Calculated properties

According to PBEsol on HSE06 geometries, the point defect $\mathrm{Ti_{Y}}$ in cubic O$_3$Y$_2$ (charge 0, spin 1/2, on the Y site with 6 O at a mean 2.28 Å, about S6 symmetry) has a net spin on all the O atoms of 0.12 electrons, a net spin on all the Ti atoms of 0.85 electrons and a net spin on all the Y atoms of 0.03 electrons.

According to PBEsol on HSE06 geometries, the ($\mathrm{v_{O}}$ + $\mathrm{v_{O}}$) complex in zircon (O$_4$SiZr) (charge +1, spin 1/2, about C2v symmetry) has a net spin on all the O atoms of 0.28 electrons, a net spin on all the Si atoms of 0.33 electrons and a net spin on all the Zr atoms of 0.39 electrons.

At the HSE06 level, the point defect $\mathrm{Pb_{Zr}}$ in monoclinic O$_2$Zr (P2$_1$/c) (charge +1, spin 1/2, about C1 symmetry) shows a net spin on all the O atoms of 1.04 electrons, a net spin on all the Pb atoms of 0.00 electrons and a net spin on all the Zr atoms of -0.04 electrons.

According to DD-PBE0 on HSE06 geometries, the ($\mathrm{S_{O}}$ + $\mathrm{Zr_{Si}}$) complex in low quartz (O$_2$Si) (charge -1, spin 1/2, about C1 symmetry) has a net spin on all the O atoms of 0.22 electrons, a net spin on all the S atoms of 0.05 electrons, a net spin on all the Si atoms of 0.06 electrons and a net spin on all the Zr atoms of 0.68 electrons.